When cubic FrBiN2 [Fd-3m, No. 227] is calculated with LDA+SOC, the softest optical mode frequency at q = 0 (negative if unstable) is -253.9 cm-1.
We ran r²SCAN on tetragonal Li2AgAsS4 [I-42m, No. 121] (+3% (100) biaxial strain) and found that its softest optical mode frequency at q = 0 (negative if unstable) is 51.87 cm-1, its average electronic part of the relative permittivity is 5.265 and its directionally averaged long-wavelength refractive index is 2.295.
When orthorhombic NbMo2Si6 [C222, No. 21] is calculated with PET-MAD-S 1.6 (machine-learned potential), the softest optical mode frequency at q = 0 (negative if unstable) is 184.8 cm-1.
When tetragonal Ti5Ir [P4/mmm, No. 123] is calculated with PET-OMat-S (machine-learned potential), the softest optical mode frequency at q = 0 (negative if unstable) is 98.46 cm-1.
We ran PET-MAD-S 1.6 (machine-learned potential) on orthorhombic HfPdGeSi [Pmn2_1, No. 31] (fixed TiPdGeSi cell) and found that its softest optical mode frequency at q = 0 (negative if unstable) is 85.39 cm-1.
When orthorhombic SrCaAg2Zn2Si4 [C222, No. 21] is calculated with PBEsol, the softest optical mode frequency at q = 0 (negative if unstable) is 78.23 cm-1.
We ran r²SCAN on Co2LiSn [Fm-3m] and found that its softest optical mode frequency at q = 0 (negative if unstable) is 208.1 cm-1.
We ran PBEsol on rhombohedral NbAgCo3Ni [R3m, No. 160] (+1.5% (0001) biaxial strain) and found that its softest optical mode frequency at q = 0 (negative if unstable) is 124.3 cm-1.
We ran PBEsol on CsCl-type PdAl (+2.4% (001) biaxial strain) (remark: doubtful: the k-mesh, or the interpolation on it, may be too coarse) and found that its softest optical mode frequency at q = 0 (negative if unstable) is 223.8 cm-1.
We ran MACE-MPA-0 (machine-learned potential) on cubic TiZrMo4 [F-43m, No. 216] and found that its softest optical mode frequency at q = 0 (negative if unstable) is 115.5 cm-1.
When orthorhombic SrPb2F6 [Immm, No. 71] is calculated with r²SCAN, the softest optical mode frequency at q = 0 (negative if unstable) is 53.91 cm-1, the average electronic part of the relative permittivity is 2.830 and the directionally averaged long-wavelength refractive index is 1.682.
We ran HSE06 on tetragonal Cu2InGaS4 [I-4, No. 82] (uniaxial strain ∥ [110]: -0.75%) and found that its softest optical mode frequency at q = 0 (negative if unstable) is 74.61 cm-1.
We ran HSE06 on orthorhombic V3Cu [Cmmm, No. 65] (at p = 20 GPa) and found that its softest optical mode frequency at q = 0 (negative if unstable) is 96.52 cm-1.
We ran r²SCAN on monoclinic In2Sn [C2/m, No. 12] and found that its softest optical mode frequency at q = 0 (negative if unstable) is 22.13 cm-1.
When tetragonal ZrIr2Ga [I4/mmm, No. 139] (fixed TiIr2Ga cell) is calculated with PET-OMat-S (machine-learned potential), the softest optical mode frequency at q = 0 (negative if unstable) is 143.8 cm-1.
When tetragonal WRh6Sn [P4/mmm, No. 123] is calculated with PET-OMat-S (machine-learned potential), the softest optical mode frequency at q = 0 (negative if unstable) is 93.71 cm-1.
When orthorhombic Ca2CuO3 (dicalcium cuprate) [Immm, No. 71] (uniaxial strain ∥ [100]: -2%) is calculated with PBEsol, the softest optical mode frequency at q = 0 (negative if unstable) is 161.5 cm-1.
We ran r²SCAN on monoclinic NbNi4Ga [C2/m, No. 12] (-1% (010) biaxial strain) and found that its softest optical mode frequency at q = 0 (negative if unstable) is 122.2 cm-1.
When orthorhombic PNO2F6 [Cmmm, No. 65] (at p = 1 GPa) is calculated with SevenNet-0+D3(BJ) (machine-learned potential), the softest optical mode frequency at q = 0 (negative if unstable) is 27.84 cm-1.
When monoclinic Ca2N2H [C2/c, No. 15] is calculated with PBEsol, the softest optical mode frequency at q = 0 (negative if unstable) is 160.9 cm-1.
We ran PBEsol on rhombohedral ZnPbAs2 [R3m, No. 160] (remark: metallic, and in good metals electrons carry most of the heat; the lattice part leaves out scattering by electrons, so may be too high) and found that its softest optical mode frequency at q = 0 (negative if unstable) is 34.42 cm-1, its directionally averaged lattice thermal conductivity κL at 300 K is 8.923 W/m·K, its basal-plane (⊥ c) lattice thermal conductivity at T = 300 K is 10.53 W/m·K and its orientation-averaged phonon thermal conductivity at 300 K for isotopically pure material is 9.019 W/m·K.
When monoclinic Zn4SSeTe2 [Cm, No. 8] (under uniaxial strain of +3% in the [010] direction, other dimensions fixed) is calculated with PBEsol, the softest optical mode frequency at q = 0 (negative if unstable) is 48.95 cm-1.
We ran r²SCAN+D3(BJ) on monoclinic Sb2O3 (antimony sesquioxide) [P2_1/c, No. 14] (-3.6% biaxial (010) strain at constant perpendicular cell length) (remark: doubtful: it relaxed to a cell whose proportions differ from the given one's by over 8%) and found that its softest optical mode frequency at q = 0 (negative if unstable) is 10.34 cm-1.
We ran CHGNet 0.3.0 (machine-learned potential) on monoclinic YNbO4 (yttrium orthoniobate) [P2/c, No. 13] (under uniaxial strain of +2.4% in the [100] direction, other dimensions fixed) and found that its softest optical mode frequency at q = 0 (negative if unstable) is 107.1 cm-1.
We ran PBEsol on chalcopyrite magnesium germanium diphosphide (-1% (100) biaxial strain) and found that its softest optical mode frequency at q = 0 (negative if unstable) is 96.49 cm-1.
We ran r²SCAN on monoclinic Cu2GeSe3 (copper germanium selenide) [Cc, No. 9] and found that its softest optical mode frequency at q = 0 (negative if unstable) is 51.25 cm-1.
When monoclinic Ni8SnGe [C2/m, No. 12] is calculated with PBEsol, the softest optical mode frequency at q = 0 (negative if unstable) is 87.40 cm-1.
We ran HSE06 on hexagonal KVI3 [P6_3/mmc, No. 194] (remark: not the ground state) and found that its softest optical mode frequency at q = 0 (negative if unstable) is -28.37 cm-1.
We ran PBEsol on orthorhombic InS (indium(II) sulfide) [Pnnm, No. 58] (+1% (001) biaxial strain) and found that its softest optical mode frequency at q = 0 (negative if unstable) is 41.57 cm-1, its average electronic part of the relative permittivity is 10.38 and its directionally averaged long-wavelength refractive index is 3.222.
We ran r²SCAN on monoclinic HfMoSn2S8 [C2/m, No. 12] (-0.75% (010) biaxial strain) and found that its softest optical mode frequency at q = 0 (negative if unstable) is -78.13 cm-1.
When trigonal CsTiO6I [P312, No. 149] (-1% (0001) biaxial strain) is calculated with r²SCAN+D3(BJ), the softest optical mode frequency at q = 0 (negative if unstable) is 58.11 cm-1, the average electronic part of the relative permittivity is 3.317, the directionally averaged long-wavelength refractive index is 1.821 and the extraordinary minus ordinary refractive index is -0.323.
We ran PBEsol on tetragonal BaPtNiAs2 [I-4m2, No. 119] and found that its softest optical mode frequency at q = 0 (negative if unstable) is -51.04 cm-1.